Calculated properties

- Sr-åkermanite (distrontium magnesium disilicate) (space group #113), neutral V$_{\mathrm{O}}$, Wyckoff position 2c at (0, 0.5, 0.84), O-rich limit: r2SCAN formation energy 5.88 eV
- GaLa$_{2}$N$_{3}$ (space group #15), V$_{\mathrm{Ga}}$, μ$_{i}$ fixed by the host's decomposition phases: r2SCAN with HSE06 band edges (remark: further charges may be stable) defect formation energy ΔH$_{D}$,q (q = +3, E$_{F}$ = E$_{V}$) 0.55 eV, defect formation energy ΔH$_{D}$,q (q = +2, E$_{F}$ = E$_{V}$) 1.81 eV, defect formation energy ΔH$_{D}$,q (q = +1, E$_{F}$ = E$_{V}$) 2.94 eV, defect formation energy ΔH$_{D}$,q (q = 0, E$_{F}$ = E$_{V}$) 4.34 eV, defect formation energy ΔH$_{D}$,q (q = -1, E$_{F}$ = E$_{V}$) 5.79 eV, defect formation energy ΔH$_{D}$,q (q = -2, E$_{F}$ = E$_{V}$) 6.78 eV